First-principles data

crystal	system	method	remark	result
V_C near the interface of SiO2 on the polar faces of 4H-SiC	site bound to 4 Si in 4H-SiC, 1.3 Å from interface 1, where its (0001) silicon face meets SiO2	hybrid DFT (HSE06)	one site in one model; the defect moves or rebonds away from this site; includes a wider rearrangement of the stack; this method missed its lab check; includes rebonding	vertical level above valence band of 4H-SiC (charge +1 to 0) 2.83 eV; relaxation energy after the vertical transition (charge +1 to 0) 1.28 eV; vertical level above valence band of 4H-SiC (charge 0 to +1) 0.04 eV; relaxation energy after the vertical transition (charge 0 to +1) 1.51 eV; mass-weighted displacement ΔQ between the charge states (+1/0) 7.0 amu^½ Å
interstitial H near the interface of Al2O3 on 4H-SiC(0001)	3.7 Å into the amorphous Al2O3 from interface 1, the Si face, (0001), of 4H-SiC against Al2O3, bonded to 1 O at charge +1, bonded to 2 Al at charge -1	hybrid DFT (HSE06)	one site in one model; a metastable level; its depth differs with its charge; this method missed its lab check; includes rebonding	vertical level above valence band of 4H-SiC (charge 0 to -1) 2.91 eV; relaxation energy after the vertical transition (charge 0 to -1) 2.46 eV; mass-weighted displacement ΔQ between the charge states (0/-1) 4.1 amu^½ Å